Calculated properties

formula & space group & system & method & remark & result \\
\hline
α-Al2O3 & R-3c & Zn on Al's site next to a vacancy of O, charge 0, spin 1/2, about C1 symmetry, nucleus: O with 3 Al at 1.80 to 1.94 Å and 1 Zn at 2.17 Å, 2.17 Å from the atom with the most spin & DD-PBE0 on HSE06 geometries & the sign means little, as η is near 1 & quadrupole coupling eQVzz/h of ¹⁷O 2.76 MHz \\
wurtzite ZnO & P63mc & Tc on Zn's site, charge +1, spin 2, about Cs symmetry, nucleus: O with 3 Zn at 2.02 to 2.04 Å and 1 Tc at 2.05 Å, 2.05 Å from the atom with the most spin & r2SCAN on HSE06 geometries & - & quadrupole coupling eQVzz/h of ¹⁷O -1.27 MHz; net spin on the atom (in its Voronoi cell) 0.107 electrons \\
periclase (magnesium monoxide) & - & titanium-vacancy pair (Ti_Mg–V_O), charge +1, spin 1/2, about C2v symmetry, nucleus: O with 1 Ti at 2.01 Å and 5 Mg at 2.14 to 2.22 Å, 2.01 Å from the atom with the most spin, mean of 2 alike & r2SCAN on HSE06 geometries & - & quadrupole coupling eQVzz/h of ¹⁷O -0.44 MHz; net spin on the atom (in its Voronoi cell) -0.008 electrons \\
monoclinic hafnium(IV) oxide & - & fluorine-magnesium pair (F_O–Mg_Hf), charge 0, spin 1/2, on the O site with 3 Hf at a mean 2.08 Å, about C1 symmetry, nucleus: O with 3 Hf at 2.04 to 2.18 Å, 2.64 Å from the atom with the most spin & r2SCAN on HSE06 geometries & this charge is never the stable one; the sign means little, as η is near 1 & quadrupole coupling eQVzz/h of ¹⁷O 1.43 MHz \\
HfZrO4 & Pc & Al on Hf's site next to Ti on Hf's site, polar orthorhombic phase, Hf and Zr in alternate (001) planes, charge -2, spin 1/2, about C1 symmetry, nucleus: O with 1 Ti at 1.98 Å and 2 Zr at 2.04 to 2.16 Å, 1.98 Å from the atom with the most spin & r2SCAN on HSE06 geometries & - & quadrupole coupling eQVzz/h of ¹⁷O 1.41 MHz; net spin on the atom (in its Voronoi cell) -0.005 electrons \\
α-quartz GeO2 & P3121 & F on O's site next to interstitial H, charge +1, spin 1/2, about C1 symmetry, nucleus: O with 2 Ge at 1.77 to 1.78 Å, 2.42 Å from the atom with the most spin & HSE & this charge is never the stable one; the sign means little, as η is near 1 & quadrupole coupling eQVzz/h of ¹⁷O 6.53 MHz; field-gradient asymmetry η 1 \\
zircon-type hafnium(IV) silicate & - & aluminum-phosphorus pair (Al_Si–P_Si), charge -1, spin 1/2, about C1 symmetry, nucleus: O with 1 P at 1.60 Å and 2 Hf at 2.24 to 2.27 Å, 1.6 Å from the atom with the most spin & r2SCAN on HSE06 geometries & this charge is never the stable one & quadrupole coupling eQVzz/h of ¹⁷O -5.81 MHz; net spin on the atom (in its Voronoi cell) 0.021 electrons \\
monoclinic ZrO2 & P21/c & Au on Zr's site, charge -2, spin 1/2, about C1 symmetry, nucleus: O with 3 Zr at 2.15 to 2.22 Å and 1 Au at 2.22 Å, 2.22 Å from the atom with the most spin & r2SCAN on HSE06 geometries & - & quadrupole coupling eQVzz/h of ¹⁷O -2.79 MHz; net spin on the atom (in its Voronoi cell) 0.127 electrons \\
beta-Ga2O3 & C2/m & Fe on Ga's site next to Mg on Ga's site, charge -1, spin 5/2, on the Ga site with 6 O at a mean 2.00 Å and the Ga site with 6 O at a mean 2.00 Å, about C1 symmetry, nucleus: O with 3 Ga at 1.85 to 2.09 Å and 1 Fe at 2.07 Å, 2.07 Å from the atom with the most spin & r2SCAN on HSE06 geometries & - & quadrupole coupling eQVzz/h of ¹⁷O -2.74 MHz; net spin on the atom (in its Voronoi cell) 0.091 electrons \\
C-type yttrium sesquioxide & - & yttrium-site cobalt (Co_Y), charge +2, spin 3, on the Y site with 6 O at a mean 2.28 Å, about C1 symmetry, nucleus: O with 1 Co at 1.85 Å and 3 Y at 2.41 to 2.48 Å, 1.85 Å from the atom with the most spin & r2SCAN on HSE06 geometries & a lower, rearranged state exists & quadrupole coupling eQVzz/h of ¹⁷O -2.50 MHz; net spin on the atom (in its Voronoi cell) 0.400 electrons \\
ZrSiO4 & I41/amd & vacancy of O, charge +1, spin 1/2, about Cs symmetry, nucleus: O with 1 Si at 1.66 Å and 2 Zr at 2.16 to 2.27 Å, 3.92 Å from the atom with the most spin & r2SCAN on HSE06 geometries & this charge is never the stable one; the sign means little, as η is near 1 & quadrupole coupling eQVzz/h of ¹⁷O 3.36 MHz \\
α-quartz SiO2 & P3221 & Sn on Si's site next to interstitial Cu, charge +2, spin 1/2, about C1 symmetry, nucleus: O with 2 Si at 1.65 to 1.67 Å and 1 Cu at 2.22 Å, 2.22 Å from the atom with the most spin & r2SCAN on HSE06 geometries & the sign means little, as η is near 1 & quadrupole coupling eQVzz/h of ¹⁷O -4.31 MHz \\
anatase TiO2 & I41/amd & vanadium (V, which isn't a vacancy) on Ti's site, charge +2, spin 1/2, about C1 symmetry, nucleus: O with 3 Ti at 1.91 to 2.00 Å, 2.72 Å from the atom with the most spin, mean of 2 alike & HSE & a lower, rearranged state exists; the sign means little, as η is near 1 & quadrupole coupling eQVzz/h of ¹⁷O -1.13 MHz; field-gradient asymmetry η 0.91 \\
diamond (carbon) & - & boron-oxygen pair (B_C–O_C), charge -2, spin 1/2, about C1 symmetry, nucleus: O with 1 C at 1.34 Å and 1 B at 1.44 Å, part of the defect, 1.99 Å from the atom with the most spin & r2SCAN on HSE06 geometries & - & quadrupole coupling eQVzz/h of ¹⁷O -10.4 MHz; net spin on the atom (in its Voronoi cell) 0.115 electrons \\